First-principles data

La3YAg4Te8 in P1 was studied in HSE06 hybrid DFT, where its mean distance from La to its 9 nearest neighbours equals 3.401 Å.